When the Cl interstitial in rhombohedral molybdenum disulfide is calculated with r2SCAN+rVV10, the d_min(Cl–S), q = +1 is 1.91 Å and the d_min(Cl–S), q = -1 is 2.49 Å.